formula & symmetry & method & calculated band gap E$_g$ [eV] \\
\hline
rhombohedral Sr$_3$Re$_2$O$_9$ & R$\bar{3}$m, no. 166 & HSE & 0.00 \\